{"formula": "Al4C2SeS", "sg": "#156", "case": "gap: HSE06", "xc": "the Bethe-Salpeter equation (on r2SCAN's bands, from HSE06's gap)", "first optically allowed excitonic transition energy (using the HSE06 bandgap) [eV]": 3.71}
{"formula": "Sr3Sn2O7", "sg": "Cmcm", "xc": "r2SCANh", "calculated min. direct gap [eV]": 4.22, "density ρ [g cm⁻³]": 6.02, "energy above the lowest-energy combination of other phases [meV atom⁻¹]": 1}